First-principles data

thiospinel Ir2CuS4 was studied in r2SCAN meta-GGA, where its ΔHf equals -0.49 eV/atom. Within r2SCAN meta-GGA, NiPrP in P63/mmc is found to have a ΔHf of -1.25 eV/atom. Na2SiTeO6 in P-1 was studied in r2SCAN meta-GGA, where its ΔHf equals -1.95 eV/atom. SrCuSb in P63/mmc was studied in r2SCAN meta-GGA, where its ΔHf equals -0.83 eV/atom. ThOI2 in P63/mmc was studied in r2SCAN+rVV10, where its ΔHf equals -2.50 eV/atom. Measurements on ThOI2 (phase not stated) find a formation enthalpy of -228.2 kcal/mol, or -2.474 eV/atom (298 K). Within r2SCAN+rVV10, RhAc in Fm-3m is found to have a ΔHf of -0.59 eV/atom. ZnLi2S2 in P3m1 was studied in r2SCAN+rVV10, where its ΔHf equals -1.26 eV/atom. Within DFT (PBE), Sn2AlNb4Zr in I4/mcm is found to have a ΔHf of -0.26 eV/atom. CsPt2As2 in I4/mmm was studied in r2SCAN+rVV10, where its ΔHf equals -0.48 eV/atom. Within r2SCAN meta-GGA, LaB2C2 in P4/mbm is found to have a ΔHf of -0.53 eV/atom. AlInS3 in Cmc21 was studied in HSE06 hybrid DFT, where its ΔHf equals -0.95 eV/atom. Within r2SCAN meta-GGA, Re2CdSr4O12 in P-1 is found to have a ΔHf of -2.43 eV/atom.